| Compound | Symmetry | Method | Cell volume per atom [A^3/atom] |
|---|---|---|---|
| F5OPb2Y | Imm2, #44 | PBEsol | 16.1 |
| Cs2NiSb2 | Cmcm, #63 | r2SCAN+rVV10 | 36.1 |
| Ba2CdRh3 | R-3m, #166 | r2SCAN | 21.6 |
| NiAsP | Cc | r2SCAN+rVV10 | 15.9 |
| TiNb2ON4 | Cmc21 | r2SCAN | 12.4 |
| GeI4Mg | P2/m, #10 | r2SCAN+rVV10 | 35.0 |
| Yb2ThS4 | I-42d | r2SCAN | 21.5 |
| Na5SiP3 | C2/m | r2SCAN | 20.9 |
| Br9Cs3Sn2 | P3m1, #156 | r2SCAN | 37.9 |
| CaO2Tl5 | R-3m, #166 | r2SCAN | 23.8 |
| CdCuI6Rb | P2, #3 | r2SCAN+rVV10 | 41.7 |
| HgReO4 | P-1 | r2SCAN | 17.6 |
| InNaPb6 | P-6m2, #187 | r2SCAN | 29.8 |
| B4Mo2V | Immm, #71 | r2SCAN | 9.2 |
| (NO2F)(ClF5) | Cmc21 | r2SCAN+rVV10 | 13.2 |
| LiRhSr2 | Fm-3m, #225 | PBEsol | 25.6 |